Compound	Symmetry	Theory	Remark	Result
Ba3CaMn4O12	P-3m1, #164	PET-OMat-S (machine-learned potential)	not the ground state	Hill-averaged shear modulus GH 64.31 GPa; modulus of elasticity (Hill average) 161.6 GPa; c11 205.2 GPa; c12 70.55 GPa; c13 46.73 GPa; c33 258.1 GPa
Ge2Si3Sn	P3m1, #156	PBE	-	average volume per atom 24 A^3/atom